First-principles data

compound	space group	case	theory	remark	surface energy γ [J/m²]
B4Co5Sc2(001) slab	Fmmm	spin polarization neglected	r²SCAN	-	2.77
InMgNi(111) slab	Fddd	spin polarization neglected	r²SCAN	-	1.13
Ag4Hg3Sn2Se9	P1	(11-1) surface	r²SCAN+rVV10	-	0.41
Ba8O48SnSr8Ti15(100) slab	I4mm	-	r²SCAN	may be polar	1.60
Ca2Ga2GeO7	P21	(001) surface	r²SCAN	-	1.20
Sc3Se(130) slab	Cmcm	-	r²SCAN	-	1.08
Al3TaZr4(411) slab	I4/mcm	-	r²SCAN	-	1.95
CaSe3(100) slab	P-421m	-	r²SCAN	-	0.23